DFT results

Crystal	Space group	Case	experimental value	Theory	Result
Al1 As2 In2 P1	Pm	under uniaxial strain of +2% in the [001] direction	-	r2SCAN	electron effective mass m* 0.07 m0
Ir1 O4 W1	I4₁md	-	-	PBEsol	mean density of states in a window of roughly ±0.4 eV centred on EF 0.479 states/eV per atom
Mn1 O6 Sb2	P3̄1m	-	-	r2SCAN	E_form -1.73 eV per atom
Eu1 Ni1 Sn3	I4mm	+1.6% equibiaxial strain in (001)	-	r2SCAN	mean density of states in a window of roughly ±0.2 eV centred on EF 0.485 states/eV per atom; spin polarisation of the electronic states near the Fermi level 28.16 %; largest local magnetic moment (spin contribution) 6.528 μ_B; strain energy 4.173 meV per atom; average of the two in-plane principal stresses (tension taken as positive) 1.776 GPa
O	I4/mmm	at 2 GPa	O2 (solid, Pm-3n) at ambient pressure: density = 1.3587 g/cm³ (54.361 K, solid at triple point)	r2SCAN+D3(BJ)	length of lattice vector a 2.327 angstrom; crystal density 2.711 g/cc
Mg1 Ni2 Y1	P6₃/mmc	-	-	SOGGA11	mean density of states in a window of roughly ±0.2 eV centred on EF 0.624 states/eV per atom
Cr2 Pt1 Rh5	I4/mmm	-	-	PBEsol	crystal density 12.73 g/cc; mean distance to the closest neighbouring atom 2.656 angstrom; length of lattice vector a 5.320 angstrom; unit-cell edge length c 7.503 angstrom; average of the 12 shortest interatomic distances from the Cr site 2.657 angstrom
Al1 Cu2 Ni2 Rh1	Imm2	-	-	r2SCAN	volume per atom 12.0 Å³/atom